RPBE predicts that Ga diffusion along the Σ7 (21-30)[0001] symmetric tilt grain boundary in hcp Ru (remark: the same calculation in r2SCAN missed its lab check; may depend on the cell's width) has a migration barrier of the pair of substitutional Ga and a vacancy on Ru sites (along [0001]) of 1.78 eV, a migration barrier of the Ga interstitial or interstitialcy (along [0001]) of 0.95 eV and a migration barrier of the Ga interstitial or interstitialcy (along [4-510]) of 3.04 eV.
DD-r²SCAN predicts that the complex formed by a substitutional Ga impurity at the Al site and a missing O atom in α-Al<sub>2</sub>O<sub>3</sub> (M<sub>tot</sub> = 1 μ_B at q = +1, M<sub>tot</sub> = 0 μ_B at q = 0) (remark: one charge is never the lowest (negative U)) has a mass-weighted displacement ΔQ between the charge states (+1/0) of 4.15 amu^½ Å and a largest displacement of an atom between the charge states (+1/0) of 0.47 Å.
DD-r²SCAN gives the complex formed by a substitutional Ba impurity at the Hf site and the H interstitial in monoclinic HfO<sub>2</sub> (N↑ − N↓ equivalent to 1 μB at q = 0 and 0 μB at q = -1, higher-lying local minimum at q = -1) (remark: one charge is never the lowest (negative U)) a mass-weighted displacement ΔQ between the charge states (0/-1) of 5.23 amu^½ Å and a largest displacement of an atom between the charge states (0/-1) of 0.33 Å.
r²SCAN on r²SCAN+rVV10 geometries gives a C atom (in C9H24N3Zr; bonded to 2 H, N and C; one of 3 alike) of the adsorbed product of the step O-H* + Zr(NEtMe)4 → O-Zr(NEtMe)3* + HNEtMe on amorphous Ta<sub>2</sub>O<sub>5</sub> with 4.7 OH groups/nm² (surface concentration Γ = 0.79 nm⁻²) (remark: one small patch, and a learned potential made the glass; the surface is metastable, as it has a lower form; the product may have lower forms) a Bader charge of C (ground state) of 0.37 e, a Bader charge of C (with the core hole, counting its charge) of -0.76 e, an adsorbate's gain of Bader electrons with the core hole (which overstates the charge transfer) of 0.10 and a range of the initial-state C 1s shifts over the like atoms (highest less lowest) of 0.15 eV.
HSE06 on r²SCAN geometries predicts that an O atom (bonded to 2 In and 1 Ga; 3.88 Å from the defect) at interstitial H (charge +1; as a hydroxyl; nearest metals In at 2.5 Å, In at 2.5 Å, In at 2.6 Å, In at 2.9 Å and Ga at 3.0 Å) in amorphous ternary oxide containing indium and gallium in a mole ratio of 2 to 1 (remark: such values missed their lab check; a learned potential made the glass) has a quadrupole coupling C_Q of ¹⁷O of 5.73 MHz.
RPBE on r²SCAN geometries predicts that Pd migration by the vacancy mechanism in TiC in Fm-3m (on C's site, paired with a vacancy of C) (remark: the same calculation in r2SCAN missed its lab check) has an activation energy of diffusion at a fixed vacancy concentration of 2.35 eV.
HSE06 predicts that a substitutional Pt impurity at the Al site in GaAl<sub>3</sub>P<sub>4</sub> in P-43m (alloy with an ordered atomic arrangement) has a lowest stable charge of -2 e.
transition-state theory on HSE06-D3(BJ)//r²SCAN+rVV10 predicts that the etch step (*O)3SiF + Cl(g) → (*O)2SiClF + *O• (Cl• breaking the Si-O back bond, from the Si side) on amorphous SiO2 with 4.1 F per nm² (at a site where one Si atom starts bonded to F at 1.56, O at 1.61, O at 1.62, O at 1.63 Å, 1.45 nm² cell) (remark: this method missed its lab check on barriers; one patch of a glass that a learned potential made; one site of one small amorphous model; semilocal DFT tends to lower or remove radicals' barriers; the surface is metastable, as it has a lower form; without the halogen atom's spin-orbit coupling) has a log10 of the rate of crossing the barrier in s⁻¹ (from the gas at 1 Torr, per free site, 25 °C) of -12.4, a log10 of the rate of crossing the barrier in s⁻¹ (from the gas at 1 Torr, per free site, 250 °C) of -5.5 and a log10 of the rate of crossing the barrier in s⁻¹ (from the gas at 1 Torr, per free site, 600 °C) of -1.7.
r²SCAN+rVV10 predicts that tetragonal P42/nmc ZrO<sub>2</sub> co-doped with Y on 6.25% of cation sites and Cl on 3.12% of anion sites (fully relaxed Zr<sub>30</sub>Y<sub>2</sub>O<sub>62</sub>Cl<sub>2</sub> supercell, one special quasi-random structure) (remark: the tetragonal cell is distorted, and is tetragonal only on average) has a mean Born effective charge of Y of 3.95 e, a mean Born effective charge of Zr of 5.39 e, a mean Born effective charge of O of -2.70 e and a mean Born effective charge of Cl of -1.21 e.
HSE06-D3//r²SCAN+rVV10 predicts that SiHCl<sub>3</sub> on Si<sub>0.5</sub>Ge<sub>0.5</sub>(100) whose Si–Ge dimers carry OH on Si and H on Ge, alternating sides along the row (coverage 0.82 per nm², reacted: split into SiOHCl3 (with OH from the surface, unbound) and H (on Si), 1 Si-H bond opened) (remark: not checked against measurements; one random arrangement of the alloy; other products may be lower) has a reactive adsorption energy from the gas (negative if exothermic) of -1.10 eV.
TASK predicts that an O vacancy near the interface of ZrO<sub>2</sub>/SiO<sub>2</sub> on the (001) surface of Si (0.8 Å inside a-SiO<sub>2</sub>, from interface 3, the second interface of SiO<sub>2</sub> with ZrO<sub>2</sub>, site with 1 Si + 2 Zr neighbours) (remark: one site in one model; a nearby site is lower; a lower state of another sort isn't counted; the same calculation in HSE06 missed its lab check) has an effective correlation energy U (charge 0) of 0.94 eV.
HSE06 on r²SCAN geometries gives germanium-doped P6₃mc InN with 2.78% substitution on the indium sublattice (8.9×10²⁰ dopant atoms/cm³) (neutral dopants arranged periodically, fixed undoped r2SCAN cell, without spin-orbit interaction) (remark: not checked against measurements) a Fermi level above the conduction band edge (undoped host with as many electrons in rigid bands) of 1.563 eV and a density of states at the Fermi level (undoped host with as many electrons in rigid bands) of 1.5e+21 per eV per cm³.
LAK on r²SCAN geometries gives an O atom (bonded to 4 In; 3.86 Å from the defect) at interstitial H (charge -1; as a hydroxyl; nearest metals In at 2.5 Å, In at 2.5 Å, In at 2.6 Å, In at 2.8 Å and In at 3.2 Å) in amorphous In-Ga oxide (In:Ga = 3:1) (remark: such values missed their lab check; a learned potential made the glass; metals trap two of the electrons, and in HSE06 such forms are almost never as stable as charge +1; includes a lasting rearrangement of the glass) a quadrupole coupling C_Q of ¹⁷O of 1.32 MHz.
rev-vdW-DF2 with HSE06 band edges predicts that a substitutional Be impurity at the Zr site in HfZrO<sub>4</sub> in P2<sub>1</sub> (ordered alloy, elemental reference states for all atomic chemical potentials) (remark: not checked against measurements) has a formation energy with Fermi level in mid gap of 5.08 eV and a most stable charge with Fermi level in mid gap of -2 e.
PBEsol on rescaled r²SCAN geometries gives a free-standing (0001) slab, 1.3 nm thick, of TaN in P-6m2 (9-atomic-layer slab, Ta termination on both surfaces, ordered F overlayer adsorbed on the upper one at a coverage of 6.7 atoms/nm², 300 K, current ∥ [1-100]) (remark: not checked against measurements; a slightly lower magnetic state may exist) a ballistic conductance per width (Fermi level shifted by -0.2 eV) of 6.54 G₀/nm, a ballistic conductance per width (Fermi level shifted by -0.1 eV) of 6.01 G₀/nm, a ballistic conductance per width (Fermi level shifted by +0.1 eV) of 4.77 G₀/nm and a ballistic conductance per width (Fermi level shifted by +0.2 eV) of 4.01 G₀/nm.
r2SCAN predicts that Ta at an Ru site in a-Ru<sub>37</sub>Ta<sub>37</sub>N<sub>26</sub> (site-averaged) (remark: not checked against measurements; a learned potential made the glass; only 1 site gave a value; sites were chosen for an easy hop of the host's atom) has a binding energy to a neighbouring Ru vacancy (positive if they attract) of 0.11 eV.
harmonic transition-state theory on r²SCAN+rVV10//rev-vdW-DF2 gives the transfer of one hydrogen atom from Ni(CH<sub>2</sub>CHCH<sub>2</sub>)<sub>2</sub>* to the surface, leaving Ni(CH<sub>2</sub>CHCH<sub>2</sub>)(CH<sub>2</sub>CHCH)*, on NiAl(110) (Al/Ni-terminated, 2.1 preadsorbed CH<sub>3</sub>CH(CH<sub>2</sub>)CH<sub>3</sub>/nm²) (surface cell area 0.94 nm²) (remark: the same calculation in rev-vdW-DF2 missed its lab check on clean surfaces' barriers; may be too fast, as any rise to the separated fragments isn't counted) a log10 of the forward rate constant in s⁻¹ (200 °C) of 8.1, a log10 of the forward rate constant in s⁻¹ (300 °C) of 9.1, a log10 of the forward rate constant in s⁻¹ (400 °C) of 9.7 and a log10 of the reaction probability per collision from the gas (300 °C, if the layer doesn't block it) of 0.0.
r²SCAN+rVV10 predicts that the band of the symmetric stretch of H bonded to two Ga (mixed with the antisymmetric stretch of H bonded to two Ga; one mode per cell) at the reacting site after the step H2(g) → H* + H* (at an adatom and the nearest rest atom (bare Ga and bare Ga)) on clean GaN(0001)-2×2 with Ga adatoms (cell area 1.0 nm²) (remark: not checked against measurements; the product may have lower forms) has an infrared intensity (per cell, field normal to the surface) of 0.8 km/mol.
HSE06 predicts that B on C's site next to Cl on C's site in 4H-SiC in P63mc (in its lowest form at each charge) (remark: not checked against measurements) has a relaxation volume (charge +2, Fermi level at the valence band top) of 14.9 Å³, a relaxation volume (charge +2, Fermi level at the conduction band bottom) of 15.7 Å³, a slope of the formation energy with tensile biaxial strain in the (001) plane (charge +2, Fermi level at the valence band top) of -476 meV/%, a slope of the formation energy with tensile strain under uniaxial stress along [100] (charge +2, Fermi level at the valence band top, minimum over orientations) of -189 meV/% and a slope of the formation energy with tensile strain under uniaxial stress along [100] (charge +2, Fermi level at the valence band top, maximum over orientations) of -186 meV/%.
r2SCAN predicts that W-doped MgZnO<sub>2</sub> (Pmc2₁), 12.5% W_Zn, 2.6×10²¹ cm⁻³ (ordered alloy, charge-neutral dopants repeated periodically, cell at the pristine-host r2SCAN lattice, dopant site symmetry m (Cs), spin-orbit omitted) (remark: not checked against measurements; the host is distorted throughout the cell; another form is close in energy, and other methods may prefer it) has a calculated gap between the doped cell's filled and empty bands (at the sampled k-points) of 1.106 eV.
r²SCAN+rVV10 on rev-vdW-DF2 geometries gives an ordered monolayer of the amine C8H19N (R-NH2 → RNH2*, R = octyl) on uncovered (110) surface of GeO<sub>2</sub> with the rutile structure (surface density 2.8 molecules per nm², 1 in each cell) (remark: not checked against measurements; sensitive to the slab's thickness) a reaction energy per molecule (from the uncoated surface and the gas, negative if favourable) of -2.62 eV.
rev-vdW-DF2 gives SiHI<sub>2</sub> adsorbed on Si-terminated MnP-type RhSi(011) (axes b < a < c) precovered with 8.2 I per nm² (surface cell area 1.58 nm²) (remark: the layer rearranges into a higher form than its reference, and a lower one may exist) a net Bader charge on the adsorbate of 0.00 e, a work function change on adsorption of -0.01 eV and a highest harmonic wavenumber of the adsorbate of 2106 cm-1.
rev-vdW-DF2 gives interstitial N in the subsurface of Si-terminated tetragonal WSi<sub>2</sub>(112) (weakest-bound N at 4.8 atoms/nm² (4/cell), most stable subsurface site at depth ≤ 2.15 Å, others still adsorbed) a vibrational frequency of N in the fixed host (lowest of three modes) of 355 cm⁻¹, a vibrational frequency of N in the fixed host (middle of three modes) of 407 cm⁻¹ and a vibrational frequency of N in the fixed host (highest of three modes) of 788 cm⁻¹.
LAK on r²SCAN geometries gives an O atom (bonded to 1 Ga and 2 Zn; 1.59 Å from the defect) at interstitial H (charge -1; as a hydroxyl; nearest metals Zn at 2.4 Å, Ga at 2.4 Å, Zn at 2.5 Å, Zn at 2.7 Å and Zn at 2.7 Å) in amorphous ternary oxide containing gallium and zinc in a mole ratio of 1 to 5 (remark: such values missed their lab check; a learned potential made the glass; metals trap two of the electrons, and in HSE06 such forms are almost never as stable as charge +1; includes a lasting rearrangement of the glass) a quadrupole coupling C_Q of ¹⁷O of 3.66 MHz.